First-principles data

crystal, symmetry, system, theory, result, experiment
MnSb2O6, P42/mnm, -, r²SCAN, B_0 192 GPa, -
CaGd3LuSi3O13, #173, -, r²SCAN, formation enthalpy -3.53 eV/atom, -
LuAgS2, #166, -, r²SCAN, formation enthalpy -1.48 eV/atom, -
Na4O(OH)2, I4/mmm, -, r2SCAN+rVV10, density 2.09 g/cm³; formation energy with respect to competing phases 54 meV per atom; cohesive energy 3.36 eV/atom, -
Zn2Be3Te5(42-3) surface, #5, -, r²SCAN, specific surface energy 0.38 J m⁻², -
TiB2, I41/amd, (112) surface, r²SCAN, work function φ 4.55 eV, "TiB2 (P6/mmm): work function 3.95 eV (Richardson constant 35 A/cm2/K2, thermionic emission)"
YN (yttrium(III) nitride), #194, (0001) face, r²SCAN, specific surface energy 0.97 J m⁻², -
ScGaTeO6, P42nm, -, r2SCAN+rVV10, density 5.67 g/cm³; formation energy with respect to competing phases 29 meV per atom; cohesive energy 5.21 eV/atom, -
PdAl3(110) surface, #63, -, r²SCAN, work function φ 4.16 eV, -
Pd5CuSn2, #55, -, GGA-PBEsol, shear modulus 56 GPa; Young's modulus 151 GPa, -
ZnMoN2, #194, -, r²SCAN, density 8.03 g/cm³; formation energy with respect to competing phases 23 meV per atom; cohesive energy 4.57 eV/atom, -
La2GaN3, #15, -, DD-RSH-CAM, theoretical fundamental gap at the DD-RSH-CAM level 2.74 eV, -